First-principles data

- BaPd2Cu3 in P6/mmm: WC electronic DOS in a window of about ±0.2 eV centered on the Fermi energy 0.299 states/eV per atom
- AuSr2Sb in P4/mmm: PET-OMat-S (machine-learned potential) atomic volume 31 Å3/atom